Simulation summary

PBEsol predicts that orthorhombic ordered Hf$_{0.5}$Zr$_{1.5}$Ga in Fmm2, orthorhombic (remark: without LO-TO splitting) has an ω$_{max}$(Γ) of 241 cm^-1.